DFT results

Calculations on Sr4PtO6 (R-3c) with r²SCAN yield a mean linear CTE at 300 K of 11.9 ppm/°C, an average linear thermal expansion coefficient between 300 and 1000 K of 13.0 ppm/°C, a mean linear CTE at 300 K (full QHA) of 12.6 ppm/°C, a thermodynamic Gruneisen parameter (300 K) of 1.55, a thermal pressure coefficient at 300 K of 3.6 MPa/K and a volumetric expansion from zero-point vibrations relative to the static lattice of 0.70 % of volume. With r²SCAN, we obtain for hexagonal perovskite Ba5Nb4O15 a mean linear CTE at 300 K of 12.9 ppm/°C, an average linear thermal expansion coefficient between 300 and 1000 K of 13.9 ppm/°C, a mean linear CTE at 300 K (full QHA) of 14.4 ppm/°C, a thermodynamic Gruneisen parameter (300 K) of 1.97, a thermal pressure coefficient at 300 K of 4.6 MPa/K and a volumetric expansion from zero-point vibrations relative to the static lattice of 0.62 % of volume. With r²SCAN, we obtain for kotulskite (PdTe) (P63/mmc) a mean linear CTE at 300 K of 15.0 ppm/°C, an average linear thermal expansion coefficient between 300 and 1000 K of 15.3 ppm/°C, a mean linear CTE at 300 K (full QHA) of 16.8 ppm/°C, an electronic thermal expansion coefficient α_el of 0.1 ppm/°C, a thermodynamic Gruneisen parameter (300 K) of 2.44 and a thermal pressure coefficient at 300 K of 4.6 MPa/K. With r²SCAN, we obtain for Nb (Im-3m) a mean linear CTE at 300 K of 8.1 ppm/°C, an average linear thermal expansion coefficient between 300 and 1000 K of 8.6 ppm/°C, a mean linear CTE at 300 K (full QHA) of 8.4 ppm/°C, an electronic thermal expansion coefficient α_el of 0.2 ppm/°C, a thermodynamic Gruneisen parameter (300 K) of 1.83 and a thermal pressure coefficient at 300 K of 4.2 MPa/K. In the lab, it shows a linear thermal expansion coefficient of 7.2 10⁻⁶/K (bcc, 273 to 373 K) and a Grüneisen parameter of 1.68. With r²SCAN, we obtain for zinc-blende beryllium monosulfide a mean linear CTE at 300 K of 6.6 ppm/°C, an average linear thermal expansion coefficient between 300 and 1000 K of 8.9 ppm/°C, a mean linear CTE at 300 K (full QHA) of 6.8 ppm/°C, a thermodynamic Gruneisen parameter (300 K) of 0.91, a thermal pressure coefficient at 300 K of 1.9 MPa/K and a volumetric expansion from zero-point vibrations relative to the static lattice of 1.04 % of volume. Calculations on Y5Ge3 (P6_3/mcm) with r²SCAN yield a mean linear CTE at 300 K of 10.2 ppm/°C, an average linear thermal expansion coefficient between 300 and 1000 K of 10.6 ppm/°C, a mean linear CTE at 300 K (full QHA) of 10.7 ppm/°C, an electronic thermal expansion coefficient α_el of 0.1 ppm/°C, a thermodynamic Gruneisen parameter (300 K) of 1.38 and a thermal pressure coefficient at 300 K of 2.2 MPa/K. With r²SCAN+rVV10, we obtain for chalcopyrite cadmium tin diarsenide a mean linear CTE at 300 K of 5.2 ppm/°C, an average linear thermal expansion coefficient between 300 and 1000 K of 5.6 ppm/°C, a mean linear CTE at 300 K (full QHA) of 5.4 ppm/°C, a thermodynamic Gruneisen parameter (300 K) of 0.64, a thermal pressure coefficient at 300 K of 0.90 MPa/K and a volumetric expansion from zero-point vibrations relative to the static lattice of 0.30 % of volume. In the lab, it shows a linear thermal expansion coefficient of 4.7 10⁻⁶/K (300 K). With r²SCAN, we obtain for CaNiGe2 (Cmcm) a mean linear CTE at 300 K of 14.0 ppm/°C, a mean linear CTE at 300 K (full QHA) of 15.0 ppm/°C, an electronic thermal expansion coefficient α_el of 0.2 ppm/°C, a thermodynamic Gruneisen parameter (300 K) of 1.58, a thermal pressure coefficient at 300 K of 3.4 MPa/K and a volumetric expansion from zero-point vibrations relative to the static lattice of 0.55 % of volume.